DFT results

Cs2PbCrCl6 (I4/mmm); r²SCAN+U+rVV10; density: 4.06 g/cm³; energy above competing phases: 21 meV/atom
TaVGa (No. 63); r2SCAN; density: 11.05 g/cm³; cohesive energy: 5.43 eV/atom; states at Fermi level: 0.74 per eV per atom
K2Cd(N3)4 (No. 5); r2SCAN; density: 2.11 g/cm³; cohesive energy: 3.89 eV/atom
RbPbBr3 (No. 62); r2SCAN; density: 4.90 g/cm³; energy above competing phases: -5 meV/atom; cohesive energy: 2.98 eV/atom
SrMnPdAs2 (P4/mmm); r2SCAN; density: 6.22 g/cm³; energy above competing phases: 39 meV/atom; cohesive energy: 3.82 eV/atom; states at Fermi level: 0.25 per eV per atom
Cs4HgAs2 (No. 166); PBE; density: 4.23 g/cm³; energy above competing phases: -97 meV/atom; cohesive energy: 1.73 eV/atom
ZrMnNi2Sb2 (No. 122); r2SCAN; density: 7.64 g/cm³; energy above competing phases: -21 meV/atom; cohesive energy: 4.48 eV/atom
Ba2NiC2Te (P2/c); r²SCAN+rVV10; density: 4.81 g/cm³; energy above competing phases: 54 meV/atom; cohesive energy: 5.31 eV/atom
Rb2CrCl4 (I4/mmm); r2SCAN; density: 3.01 g/cm³; energy above competing phases: 7 meV/atom; cohesive energy: 3.38 eV/atom; vs expt.: Rb2CrCl4 (phase not stated): density = 2.91 g/cm³
Li2CoGa4 (No. 123); r2SCAN; density: 5.61 g/cm³; cohesive energy: 2.95 eV/atom; states at Fermi level: 0.42 per eV per atom
H22Si12C4O21 (No. 146); r²SCAN+rVV10; density: 1.31 g/cm³; energy above competing phases: 35 meV/atom; cohesive energy: 5.07 eV/atom
Sr2Cr(BO3)2 (No. 12); r²SCAN+rVV10; density: 4.07 g/cm³; energy above competing phases: 103 meV/atom; cohesive energy: 6.20 eV/atom